orthorhombic AlIn₂GaTe₃Se [Immm, No. 71]; LAK (remark: doubtful: it includes the strain energy of another functional's geometry); In₃GaTe₃Se–Al₃GaTe₃Se mixing energy (Immm endmembers as reference): 27.35 meV atom⁻¹